First-principles data

A surface W atom (bonded to 10 W, and to O and Cu of the adsorbate; level with the adsorbate-free surface's top heavy atom) beside the adsorbed product of the step Cu(acac)2 → Cu(acac)* + acac* on bare W(110) (coverage 0.88 per nm²) was studied in r²SCAN ΔSCF on r²SCAN+rVV10 geometries (remark: its lab check passed, but had no case like this; the product may have lower forms), where its binding energy of the W 4f7/2 photoemission line (zero at the Fermi level, calibrated using one measured line) equals 31.33 eV, its E_B(W 4f7/2) − E_B(substrate W 4f7/2) equals -0.06 eV, its W 4f7/2 core-level shift excluding final-state screening, relative to the same line of the substrate equals 0.03 eV and its final-state contribution to the W 4f7/2 core-level shift relative to the substrate peak equals -0.09 eV.